Calculated properties

Q: What does DFT-r2SCAN give for Pd8P in P4/nmm, no. 129?
A: The mean atomic volume is 15 A^3/atom.

Q: What does r2SCAN+rVV10 give for InAsO4 in Cmcm, no. 63?
A: The electron density-of-states effective mass is 0.30 m₀, the minimum directional electron effective mass is 0.28 m₀, the m*e along the heaviest axis is 0.34 m₀, the splitting between the lowest and next conduction bands at the conduction band minimum is 3.31 eV, the m*_DOS,h is 2.29 m₀ and the mh* along the lightest direction is 0.94 m₀.